Computed values

When C<sub>6</sub>H<sub>8</sub>Na<sub>2</sub>O<sub>11</sub>S<sub>2</sub> (P-1) is calculated with r²SCAN+rVV10, the shear modulus is 13.0 GPa, the elastic modulus (E) is 33.7 GPa, the Poisson's ratio (μ) is 0.30, the crystal density is 2.18 g/cm3, the incompressibility K is 25.5 GPa and the universal anisotropic index is 4.4.
When CsAgHgS<sub>2</sub> (Cmme) is calculated with r²SCAN+rVV10, the conduction-band density-of-states effective mass is 0.38 m0, the conduction band effective density of states N<sub>c</sub> at room temperature is 5.8e+18 cm⁻³, the energy difference between the first and second conduction bands is 0.54 eV, the effective hole mass is 0.85 m0, the hole DOS mass m<sub>dh</sub> is 0.88 m0 and the N<sub>v</sub> at room temperature is 2.1e+19 cm⁻³.
When Ca<sub>2</sub>ScAu<sub>4</sub>Ga<sub>3</sub> (P-4m2) is calculated with r²SCAN, the imaginary dielectric function ε<sub>2</sub> (interband only) at 0.5 eV is 80, the imaginary dielectric function ε<sub>2</sub> (interband only) at 0.75 eV is 62, the imaginary dielectric function ε<sub>2</sub> (interband only) at 1 eV is 36, the imaginary dielectric function ε<sub>2</sub> (interband only) at 1.25 eV is 22, the imaginary dielectric function ε<sub>2</sub> (interband only) at 1.5 eV is 22 and the imaginary dielectric function ε<sub>2</sub> (interband only) at 2 eV is 14.
We ran r²SCAN+rVV10 on K<sub>2</sub>HgNpCl<sub>6</sub> (R3) and found that its conduction-band effective mass parallel to the ab plane is 42 m0 and its effective mass of electrons along the crystallographic c axis is 39 m0.